Calculated properties

* AgInTe2 [R3m], (11-20) surface, 6.6 Å film: PBEsol surface energy γ 0.3 J m⁻²
* SnP(100) surface [No. 107], 5.8 Å film: PW91 (remark: doubtful: it includes the strain energy of another functional's geometry) surface energy γ 0.7 J m⁻²
* rosiaite-type SrSb2O6(11-20) surface, 10.7 Å film: r2SCAN (remark: doubtful: it includes the strain energy of another functional's geometry) surface energy γ 1.3 J m⁻²
* Cu2ZrP2(0001) surface [No. 164], 12.2 Å film: RPBE (remark: doubtful: it includes the strain energy of another functional's geometry) surface energy γ 0.5 J m⁻²
* CSi3 [R3m], (11-20) surface, 8.3 Å film: Tersoff (force field) surface energy γ 0.9 J m⁻²
* Cu2Sb(001) surface [No. 129], 18.4 Å film: LDA (remark: doubtful: it includes the strain energy of another functional's geometry) surface energy γ 0.7 J m⁻²
* InAl4P3As2(11-20) surface [No. 160], 4.0 Å film: PET-OMat-S (machine-learned potential) surface energy γ 0.6 J m⁻²
* B1 SrS(110) surface, 8.5 Å film: PBEsol surface energy γ 0.9 J m⁻²
* Mg2HgZnTe4 [R3m], (11-20) surface, 6.9 Å film: PBE surface energy γ 0.2 J m⁻²
* hexagonal close-packed Zn(10-10) surface, 9.1 Å film: RPBE (remark: doubtful: it includes the strain energy of another functional's geometry) surface energy γ 0.4 J m⁻²; vs experiment: Zn (P63/mmc): mean surface energy = 0.83 J/m² (solid-vapor, at the melting point)
* wurtzite InN [P63mc], (10-10) surface, 15.5 Å film: PBE+D3 (remark: doubtful: it includes the strain energy of another functional's geometry) surface energy γ 1.4 J m⁻²
* WSiC2(11-20) surface [No. 160], 7.7 Å film: PET-OMAD-S (machine-learned potential) surface energy γ 2.3 J m⁻²